Task: estimate the r2SCAN+rVV10 result for amorphous In16Ge25Sb11Se48 (at.%) (remark: a learned potential made the glass).
Answer: harmonic heat capacity (500 K) 0.280 J/(g K) and harmonic heat capacity (600 K) 0.281 J/(g K)

Task: estimate the r2SCAN+rVV10 result for amorphous Si65N35 (mass density 2.403 g cm⁻³) (remark: a learned potential made the glass; this method failed its lab check; its conductivities tend to be low).
Answer: Allen-Feldman thermal conductivity (100 K) 0.422 W/(m K), Allen-Feldman thermal conductivity (150 K) 0.606 W/(m K), Allen-Feldman thermal conductivity (200 K) 0.724 W/(m K), Allen-Feldman thermal conductivity (250 K) 0.800 W/(m K), Allen-Feldman thermal conductivity (400 K) 0.913 W/(m K) and Allen-Feldman thermal conductivity (500 K) 0.946 W/(m K)

Q: What does r2SCAN+rVV10 give for amorphous Si0.7B0.23Ca0.07O1.34N0.31 (remark: a learned potential made the glass; the cells have voids)?
A: The longitudinal speed of sound is 6.27 km/s and the transverse speed of sound is 3.60 km/s.

Q: What does r2SCAN with HSE06's shift give for amorphous Ti0.67Nb0.17Ga0.09Zr0.07O2.04 (remark: a learned potential made the glass)?
A: The calculated Tauc gap is 4.039 eV and the refractive index at 633 nm is 2.333.